| crystal | symmetry | case | method | remark | result |
|---|---|---|---|---|---|
| monoclinic FeCo₃Pd₃ | Cm, #8 | - | EAM (force field) | without LO-TO splitting | top zone-centre optical mode 271 cm-1 |
| monoclinic KLiMnO₂ | C2/m, #12 | ferromagnetic (010) planes stacked antiferromagnetically | LDA+U | - | magnetic moment 0.00 μB/atom |